Calculated properties

1. InGa₅P₆ [R3]: DFT-PBEsol transverse speed of sound in a polycrystal 3.331 km/s, elastic Debye temperature 399.8 K
2. SrCaPt₃Zn [R3m], under an applied pressure of 5 GPa: DFT-PBEsol lowest optical phonon at the zone centre (negative if imaginary) 78.07 cm⁻¹
3. HfZrMoZn [P4mm]: DFT (LDA) volume 17.3 Å³/atom
4. KSc₂F₇ [Cmmm]: DFT-r2SCAN formation energy -4.07 eV/atom
5. CuAl2-type Ta₂Ni [I4/mcm]: BEEF-vdW formation energy -0.21 eV/atom
6. B₂CTe [I4̄2d]: DFT-HSE06 (remark: doubtful: it includes the strain energy of another functional's geometry) formation energy 0.46 eV/atom
7. Nb3Mo [Immm]: SevenNet-0 (machine-learned potential) volume 17.6 Å³/atom
8. InGa₄AsSb₄ [R3m]: AM05 density of states within about 0.2 eV of the Fermi level 0.043 states/eV per atom
9. Hf₃TiSe₅Te₃ [P3m1], under an applied pressure of 2 GPa: DFT (LDA) computed band gap 0.00 eV
10. Ga₃PAs₂ [P3m1], ε_[0001] = +1.5%, uniaxial: DFT-HSE06 computed band gap 1.60 eV
11. Ba2ZnSi [R3m]: DFT-PBEsol density of states within about 0.2 eV of the Fermi level 0.782 states/eV per atom, mean Fermi velocity 2.549 10⁵ m/s, shear modulus (Hill average) 10.67 GPa, Young's modulus (Hill average) 27.50 GPa, elastic constant C11 64.90 GPa, elastic constant C12 13.14 GPa
12. LuMoO4Cl [P-1], +1% biaxial strain in the (001) plane: DSH+SOC computed band gap 5.36 eV
13. Ge₂SeTe [R3m], ε_[11̄00] = +3%, uniaxial: r2SCAN+rVV10 lowest optical phonon at the zone centre (negative if imaginary) 51.44 cm⁻¹
14. K₂CdGeS₄ [I4̄]: SevenNet-0+D3(BJ) (machine-learned potential) volume 26.2 Å³/atom
15. MgV₂O₆ [C2/m], -1.6% (001) biaxial strain: DFT-r2SCAN (remark: doubtful: this method may have relaxed the cell to another structure than the given one) longest distance from O to its first shell of neighbours 2.346 Å, strain normal to the (001) plane 1.707 %
16. MgCdSSe [Pmm2]: DFT-PBEsol elastic Debye temperature 227.9 K